Simulation summary

* TiSi2 (space group Fddd), C54 structure, axes b < a < c, in compression along [001], other stresses relaxed: r2SCAN meta-GGA (remark: not checked against measurements; approximate; only a few wavevectors were tested) ideal strength (true stress, limited by elastic instability) 79.4 GPa, engineering compression strain at which the crystal first becomes unstable 14.5 %
* lithium tantalate (space group R3c), LiNbO3-type structure, in tension along [0001], other stresses relaxed: r2SCAN meta-GGA (remark: not checked against measurements; approximate; only a few wavevectors were tested) ideal strength (true stress, limited by elastic instability) 27.1 GPa, tensile engineering strain at first instability 13.4 %